{"formula": "YNi4In", "sg": "F-43m", "xc": "PET-OMat-S (machine-learned potential)", "VRH shear modulus G [GPa]": 56.18, "VRH Young's modulus [GPa]": 147.4, "single-crystal elastic constant C11 [GPa]": 186.6, "single-crystal elastic constant C12 [GPa]": 102.0, "single-crystal elastic constant C44 [GPa]": 67.94, "Poisson's ratio (Hill)": 0.311}
{"formula": "ordered Ga0.5Al0.5Sb", "sg": "#10", "xc": "PET-OMAD-S (machine-learned potential)", "VRH shear modulus G [GPa]": 25.58, "VRH Young's modulus [GPa]": 64.85, "Poisson's ratio (Hill)": 0.267, "empirically estimated Vickers hardness [GPa]": 3.863, "longitudinal acoustic velocity (polycrystalline average) [km/s]": 4.088, "polycrystalline transverse sound velocity [km/s]": 2.303, "lab value": "Ga0.5Al0.5Sb (alloy, F-43m): Knoop hardness = 335 kgf/mm² (polycrystal)"}
{"formula": "vanadium tin oxide VSn3O8", "sg": "#71", "xc": "MACE-MPA-0 (machine-learned potential)", "VRH shear modulus G [GPa]": 77.46, "VRH Young's modulus [GPa]": 203.3, "maximum phonon frequency at Γ (simulation cell) [cm^-1]": 714.6, "Poisson's ratio (Hill)": 0.312, "longitudinal acoustic velocity (polycrystalline average) [km/s]": 6.780, "polycrystalline transverse sound velocity [km/s]": 3.542}
{"formula": "zirconium sulfide ZrS2", "sg": "#227", "xc": "LDA", "VRH shear modulus G [GPa]": 28.91, "VRH Young's modulus [GPa]": 71.29, "single-crystal elastic constant C11 [GPa]": 70.92, "single-crystal elastic constant C12 [GPa]": 31.25, "single-crystal elastic constant C44 [GPa]": 37.22, "maximum phonon frequency at Γ (simulation cell) [cm^-1]": 335.0}
{"formula": "platinum zirconium fluoride PtZrF6", "sg": "#148", "xc": "SevenNet-0 (machine-learned potential)", "remark": "doubtful: it relaxed to a cell whose proportions differ from the given one's by over 8%", "VRH shear modulus G [GPa]": 10.50, "VRH Young's modulus [GPa]": 26.86, "single-crystal elastic constant C11 [GPa]": 30.31, "single-crystal elastic constant C12 [GPa]": 6.35, "single-crystal elastic constant C13 [GPa]": 19.00, "single-crystal elastic constant C33 [GPa]": 50.36}
{"formula": "C1 Nb2 Si1", "sg": "#25", "xc": "PET-MAD-S 1.6 (machine-learned potential)", "VRH shear modulus G [GPa]": 54.34, "VRH Young's modulus [GPa]": 148.3, "Poisson's ratio (Hill)": 0.364, "longitudinal acoustic velocity (polycrystalline average) [km/s]": 6.260, "polycrystalline transverse sound velocity [km/s]": 2.894, "Debye characteristic temperature from elastic data [K]": 398.4}
{"formula": "MgTiAuCu", "sg": "F-43m", "xc": "PET-MAD-S 1.6 (machine-learned potential)", "VRH shear modulus G [GPa]": 31.53, "VRH Young's modulus [GPa]": 85.67, "single-crystal elastic constant C11 [GPa]": 116.1, "single-crystal elastic constant C12 [GPa]": 93.47, "single-crystal elastic constant C44 [GPa]": 60.77, "Poisson's ratio (Hill)": 0.359}
{"formula": "Cd4Hg2STe5", "sg": "P3m1", "xc": "PET-OMAD-S (machine-learned potential)", "VRH shear modulus G [GPa]": 12.73, "VRH Young's modulus [GPa]": 34.61, "single-crystal elastic constant C11 [GPa]": 61.90, "single-crystal elastic constant C12 [GPa]": 31.28, "single-crystal elastic constant C13 [GPa]": 29.17, "single-crystal elastic constant C33 [GPa]": 67.62}
{"formula": "cesium rubidium indium bromide CsRb2InBr4", "sg": "#10", "xc": "PET-MAD-S 1.6 (machine-learned potential)", "VRH shear modulus G [GPa]": 6.65, "VRH Young's modulus [GPa]": 17.20, "Poisson's ratio (Hill)": 0.293, "longitudinal acoustic velocity (polycrystalline average) [km/s]": 2.496, "polycrystalline transverse sound velocity [km/s]": 1.350, "Debye characteristic temperature from elastic data [K]": 129.0}
{"formula": "cadmium lead arsenide CdPbAs2", "sg": "#122", "xc": "PET-OMat-S+D3(BJ) (machine-learned potential)", "VRH shear modulus G [GPa]": 13.11, "VRH Young's modulus [GPa]": 35.95, "single-crystal elastic constant C11 [GPa]": 54.38, "single-crystal elastic constant C12 [GPa]": 42.43, "single-crystal elastic constant C13 [GPa]": 41.90, "single-crystal elastic constant C33 [GPa]": 58.04}
{"formula": "intermetallic Mg3HgIr2Cu6", "sg": "#160", "xc": "PET-MAD-S 1.6 (machine-learned potential)", "VRH shear modulus G [GPa]": 55.95, "VRH Young's modulus [GPa]": 145.2, "maximum phonon frequency at Γ (simulation cell) [cm^-1]": 324.4, "mixing energy relative to Mg2IrCu3 and Hg2IrCu3 in the R-3m structure [meV/atom]": -21.60, "Poisson's ratio (Hill)": 0.297, "longitudinal acoustic velocity (polycrystalline average) [km/s]": 4.432}
{"formula": "As2 Cd1 Si1", "sg": "#115", "xc": "PET-OMAD-S (machine-learned potential)", "VRH shear modulus G [GPa]": 26.99, "VRH Young's modulus [GPa]": 71.09, "single-crystal elastic constant C11 [GPa]": 97.86, "single-crystal elastic constant C12 [GPa]": 39.72, "single-crystal elastic constant C13 [GPa]": 52.34, "single-crystal elastic constant C33 [GPa]": 99.17}